Computed values

compound  space group  system  functional  remark  result  observed
AlTi3C  #63  point defect N_C, 1-in-6 replacement  PBEsol  -  energy of substitution -2.26 eV  -
B2 PdMn  -  point defect In_Pd, 1-in-16 replacement  r2SCAN  not the ground state  a-axis length 3.125 angstrom; average of the 8 shortest interatomic distances from the doping site 2.778 angstrom; volume change per atom 1.296 %  -
MoSeTe  #44  freestanding sheet, 1L  HISS  -  CBM depth below vacuum 3.86 eV  -
Ga2CuAgSe4  #38  -  r2SCAN  -  theoretical density 5.577 g cm⁻³; average distance from each atom to its closest neighbor 2.444 angstrom; a-axis length 3.950 angstrom; b 7.967 angstrom; length of lattice vector c 11.86 angstrom; mean Ga–neighbor distance (4 nearest neighbors) 2.448 angstrom  -
RbLiWO4  I-4  (100) surface, 14.4 Å film  HSE06  -  computed energy gap 5.85 eV  -
stannite Cu2ZnGeS4  I-42m  In substituting for Ge, 1 in 5  PET-OMAD-S+D3(BJ) (machine-learned potential)  -  energy of substitution -0.20 eV  -
AgCu7  P4/mmm  (110) surface, 5.5 Å film  HSE06  -  computed energy gap 0.00 eV  -
Ga6Cu5ScSi  #1  middle dopant–dopant configuration  r2SCAN  -  density of states N(E) averaged over approximately E_F ± 0.4 eV 0.250 states/eV per atom  -
Zn2RhIr2Y3Mg(0 1 0) slab  #38  6.2 Å thin film  HSE06  -  WF 3.18 eV  -
red lead (Pb3O4)  #55  point defect Tl_Pb (site 1 of 2), doped with 8.33% thallium  vdW-DF2  -  computed max. energy gap near E_F 0.725 eV; computed electronic gap between occupied and empty levels 0.000 eV  undoped Pb3O4 (red lead, P42/mbc): band gap = 2.25 eV
Au2CaSi2(1 0 0) slab  #139  6.5 Å thin film  HSE06  doubtful  density of states N(E) averaged over approximately E_F ± 0.2 eV 0.234 states/eV per atom  -
MoWSSe3  #10  freestanding sheet, layer count 2  MS1  -  CBM depth below vacuum 4.03 eV  -
cubic titanium trialuminide  -  point defect Ru_Ti, doped with 11.1% ruthenium  r2SCAN  -  density of states N(E) averaged over approximately E_F ± 0.4 eV 0.502 states/eV per atom  -
Ga2AuPt2(1 0 0) slab  #127  3.7 Å thin film  MS-B86bl  -  computed energy gap 0.00 eV  -
CoSb2O3Br2  #2  -  LDA+U  not the ground state  maximum spin magnetic moment on a single atom 2.583 μB  -
Ni7Fe5(1 0 0) slab  #12  10.5 Å thin film  PBEsol  -  average distance from each atom to its closest neighbor 2.428 angstrom; slab thickness between the outermost nuclei 8.736 angstrom; minimum nearest-neighbour distance 2.415 angstrom  -